{"compound": "planar-constrained layered hexagonal phase of GaN with scandium occupying entire c-axis columns at a cation fraction of 50%", "system": "variable-cell relaxation to zero stress, Ga24Sc24N48 supercell", "method": "HSE06 on r2SCAN+rVV10 geometries", "remark": "not checked against measurements", "E − Ewz [meV per formula unit]": 93.9}
{"compound": "zinc blende boron phosphide", "space_group": "F-43m, no. 216", "system": "Ga_B, uncharged defects, concentration 1×10^20 cm^-3", "method": "HSE06 (partly with r2SCAN force constants) + T-matrix and Boltzmann transport", "remark": "the same calculation in r2SCAN missed its lab check", "average rate of phonon scattering by defects at 1.5 THz from bond-stiffness changes alone [ns⁻¹]": 0.020, "average rate of phonon scattering by defects at 2 THz from bond-stiffness changes alone [ns⁻¹]": 0.064, "average rate of phonon scattering by defects at 3 THz from bond-stiffness changes alone [ns⁻¹]": 0.35, "average rate of phonon scattering by defects at 4 THz from bond-stiffness changes alone [ns⁻¹]": 1.3, "average rate of phonon scattering by defects at 6 THz from bond-stiffness changes alone [ns⁻¹]": 16, "average rate of phonon scattering by defects at 8 THz from bond-stiffness changes alone [ns⁻¹]": 95}
{"compound": "Si-doped, O-deficient polar orthorhombic Pca2_1 Hf0.5Zr0.5O2 with Si on 6.25% of cation sites and uncompensated vacancies on 3.12% of O sites", "system": "no applied stress, one SQS realization with cell contents Hf15Zr15Si2O62", "method": "r2SCAN+rVV10", "remark": "not checked against measurements; the polar phase is strongly distorted", "mean strain-clamped static permittivity, electronic plus ionic": 26.2, "ε∞ (mean)": 5.10, "clamped static relative permittivity along a (long axis)": 19.2, "ε22(0), electronic plus ionic, at fixed strain": 27.9, "static dielectric tensor component ε33 at fixed strain, with 3 along the polar axis c": 31.4}
{"compound": "gallium(III) arsenide (GaAs)", "space_group": "F-43m, no. 216", "system": "S substituting for As at the (110) antiphase boundary, translated along the interface relative to the ideal geometry, total charge +1", "method": "r2SCAN (VASP)", "net atomic charge of S from Bader analysis, site nearest the fault plane [e]": -0.8, "minimum S–As separation for the site nearest the fault plane [angstrom]": 2.378, "S off-site displacement (site nearest the fault plane) [angstrom]": 0.06, "Q_Bader(S), far from the fault [e]": -0.9, "smallest sulfur–gallium separation well away from the fault [angstrom]": 2.491, "distance of the S atom from its ideal site in the bulk-like region far from the fault [angstrom]": 0.00}
{"compound": "amorphous multicomponent oxide with In, Ga and Zn cations in a mole ratio of 1:1:4", "system": "12 Ga atoms, quenched, defect-free, sample ID 1", "method": "HSE06 on r2SCAN geometries", "remark": "such values missed their lab check; a learned potential made the glass", "all-site mean magnitude of C_Q (eQV_zz/h) for ⁷¹Ga [MHz]": 16.2, "average absolute nuclear quadrupole coupling constant (C_Q) of ⁷¹Ga for the 11 sites with 4-fold oxygen coordination [MHz]": 15.7}
{"compound": "w-aluminum nitride", "system": "O_N–V_Al pair, charge 0, spin 1, about Cs symmetry, nucleus: Al with 4 N at 1.88 to 1.89 Å, 1.88 Å from the atom with the most spin, mean of 2 alike", "method": "r2SCAN on HSE06 geometries", "remark": "the isotropic part lacks core polarization", "isotropic component of the aluminum-27 hyperfine interaction [MHz]": -11.8, "b(²⁷Al) = (A∥ − A_iso)/2 [MHz]": 0.68}
{"compound": "clean (110) surface of tungsten", "system": "surface W atom (bonded to 10 W, and to Cl of the adsorbate; 0.1 Å above the adsorbate-free surface's top heavy atom) beside intact adsorbed SiMe3Cl, 0.88 nm⁻² coverage", "method": "r2SCAN ΔSCF on r2SCAN+rVV10 geometries", "remark": "its lab check passed, but had no case like this; at best metastable, as a reacted form is lower", "tungsten 4f7/2 electron binding energy below the Fermi level after calibration against a single experimental peak [eV]": 31.28, "W 4f7/2 binding energy shift relative to the substrate peak [eV]": -0.11, "W 4f7/2 core-level shift excluding final-state screening, relative to the same line of the substrate [eV]": 0.09, "final-state contribution to the W 4f7/2 core-level shift relative to the substrate peak [eV]": -0.20}
{"compound": "near-interface trivalent silicon (two Si back bonds, one O back bond), HfO2/SiO2 bilayer on Si(001)", "system": "0.5 Å into the Si from interface 4, the lower (001) face of Si against SiO2, total charge 0, reaction: among the atoms of Si-H + HF, a step that breaks Si-H, O-H and Hf-F and forms Si-F, Hf-H and H-H", "method": "RPBE + transition-state theory with a kT/h prefactor", "remark": "one path at one site in one model; a more direct path may be much lower; not checked against measurements", "log10(k_reverse [s⁻¹]) at 125 °C, incl. ZPE": -17.4, "log10(k_reverse [s⁻¹]) at 400 °C, incl. ZPE": -4.8}
{"compound": "the gas-phase reaction BiH2(NHtBu) → BiH2 + NHtBu", "method": "ωB97M-V//PBE0-D3(BJ) in PySCF", "remark": "not checked against measurements", "bond dissociation enthalpy at 298 K [kJ/mol]": 185.9}
{"compound": "the gas-phase reaction Hf(CH3)2Cp2 + SiF(OH)(OSiH3)2 → Hf(OSiF(OSiH3)2)(CH3)Cp2 + CH4", "system": "second reactant: a molecular model of a silanol beside a fluoride; surface modeled: silica", "method": "ωB97X-D3(BJ)", "Hf–C interatomic distance for the bond that reacts in the first reactant [angstrom]": 2.25, "BO_Mayer(Hf–C) of the reacting bond in reactant 1": 1.07, "Hirshfeld partial charge on the Hf atom of the first reactant [e]": 0.53, "length of the reacting H–O bond in the second reactant [angstrom]": 0.96, "Mayer bond index for the H-O bond that reacts in the second reactant": 0.93}
{"compound": "isolated Ar⁰–Br⁰ atom pair", "system": "lowest electronic state found, head-on collision, vs. center-of-mass energy", "method": "scalar-relativistic LDA", "remark": "not checked against measurements", "closest-approach distance at 1000 eV [angstrom]": 0.531, "closest-approach distance at 3000 eV [angstrom]": 0.3572}
{"compound": "Hf0.5Zr0.5O2 in the monoclinic P21/c phase, Gd substituting on 3.12% of cation sites and F on 1.56% of anion sites", "system": "no applied stress, one SQS realization with cell contents Zr16Hf15GdO63F", "method": "HSE", "remark": "not checked against measurements", "shortest lattice parameter of the pseudocubic cell [angstrom]": 5.154, "median of the three pseudocubic lattice parameters [angstrom]": 5.195, "longest pseudocubic lattice constant [angstrom]": 5.326}
{"compound": "diamond cubic silicon", "space_group": "Fd-3m, no. 227", "system": "I_Si, under the most favourable growth conditions for the dopant, Δμ_I = -1.06 eV and Δμ_Si = 0 eV relative to the elemental phases", "method": "r2SCAN with HSE06 band edges", "remark": "not converged with the cell's size; the defect may not keep this charge in a larger cell; not checked against measurements", "energy of formation for net charge -1 with the electron chemical potential at the VBM [eV]": 6.69}
{"compound": "gas-phase dissociative electron attachment e⁻ + Rh(Me-amd)(C2H4) → Rh(C2H4)⁻ + Me-amd", "system": "Me-amd: N,N'-dimethylacetamidinato", "method": "ωB97M-V//ωB97X-D3(BJ)", "remark": "not checked against measurements; spin-contaminated", "minimum energy thermochemically required for the reaction at 0 K [eV]": 2.75}
{"compound": "β-silicon nitride", "system": "Y_Si, total spin moment of 1 μB in the 0 charge state and 0 μB in the -1 charge state", "method": "HISS", "remark": "such barriers missed their lab check, and real ones can be far lower", "activation barrier for capture of a hole at charge -1, Marcus model [eV]": 0.01}
{"compound": "Al adatom on free-standing phosphorene", "method": "rev-vdW-DF2", "remark": "not checked against measurements", "binding energy of the free neutral atom to the sheet (positive if bound) [eV]": 1.99}
{"compound": "rearranged CrOCl4⁺ → CrOCl3 + Cl⁺ (gas phase)", "method": "ωB97M-V//ωB97X-D3(BJ)", "remark": "not checked against measurements; the double hybrid and the other functionals disagree", "dissociation energy at 0 K [eV]": 4.13}
{"compound": "In_ad on free-standing ML h-BN", "method": "r2SCAN+rVV10", "remark": "not checked against measurements", "ΔHf (neutral, Δμ_In = 0, bulk In reference) [eV]": 2.32}
{"compound": "bare TiN(100) versus amorphous Si3N4 with 4.3 NH2 and 4.3 NH per nm²", "system": "initial uptake of RuO4 after the inhibitor trimethoxy(phenyl)silane (100 Pa; a full layer wherever it stays), precursor at 10 Pa", "method": "transition-state theory on optB88-vdW//r2SCAN+rVV10 (no better than guessing on published processes)", "remark": "r2SCAN+rVV10 missed its lab check on sticking probabilities; first steps on ideal surfaces, not a film's selectivity; one patch of a glass that a learned potential made; the limits are for a further step that takes 1 s or no time; the slab has a lower form; this approach missed its lab check on selectivity; uptake on TiN(100) may be too high", "lower end of the estimated range of log10 of the TiN(100) versus Si3N4 uptake-rate ratio at 350 °C": 6.7, "upper estimate of the log10 relative uptake rate, TiN (100) versus Si3N4, at 350 °C": 8.4}
{"compound": "otherwise clean germanium (001)-(2×1) surface", "system": "reaction SiH2* → SiH* + H* (decomposition of an adsorbed fragment; the group's H moves to a surface Ge atom that is bonded to its site) bridging neighbouring atoms of two dimers in one row (Ge and Ge), 2.56 nm² surface cell", "method": "r2SCAN+rVV10", "remark": "not checked against measurements", "E_rxn [eV]": 0.38, "reaction energy to the product, at the best site found [eV]": -0.26}
{"compound": "4H hexagonal NdLuO3", "system": "stress-free, space group P1", "method": "r2SCAN+rVV10", "remark": "not checked against measurements; the 4H hexagonal cell is probably only metastable; the 4H hexagonal cell is partly reconstructed; the 4H hexagonal cell's phonons weren't tested", "shortest crystallographic axis length [angstrom]": 5.813, "median cell edge length [angstrom]": 5.821, "lattice constant along the longest crystallographic axis [angstrom]": 10.564, "cell volume divided by the number of formula units [Å³]": 77.71, "maximum displacement d_max from ideal sites [angstrom]": 2.35}
{"compound": "an O vacancy near the interface of SiO2 on 4H-SiC(11-20)", "system": "2.0 Å into the amorphous SiO2 from interface 1, at a site bonded to 2 Si", "method": "HSE", "remark": "one site in one model; a metastable level; the defect moves or rebonds away from this site; a nearby site is lower; a lower state of another sort isn't counted; the carrier is trapped on other atoms nearby; not converged with the cell's size; this method missed its lab check", "(-1/-2) charge transition level above the VBM of 4H-SiC [eV]": 1.93, "ε(-1/-2) relative to the conduction band minimum of 4H-SiC, measured downward [eV]": 1.21, "E(-1/-2) − EV, with EV of amorphous SiO2 [eV]": 4.29, "trap depth below the conduction band of amorphous SiO2, -1/-2 transition [eV]": 3.18}
{"compound": "reaction TiH(N(CH3)2)2Cl* → Ti(N(CH3)2)2Cl* + H* on Al-terminated γ-TiAl(110)", "method": "harmonic transition-state theory on rev-vdW-DF2", "remark": "this method missed its lab check on barriers", "lg(k_fwd/s⁻¹) at 200 °C": 10.4, "lg(k_fwd/s⁻¹) at 300 °C": 10.9, "lg(k_fwd/s⁻¹) at 400 °C": 11.2, "log10 of the reverse rate coefficient in s⁻¹ per surface site at 300 °C, for unit coverages of the reacting species": 9.8}
{"compound": "bare Mo(110)", "system": "(cyclopentadienyl)trimethoxohafnium adsorbed, 1.12 nm² cell", "method": "optB88-vdW//r2SCAN+rVV10", "remark": "not checked against measurements", "adsorption energy of the intact molecule, negative when bound [eV]": -3.00}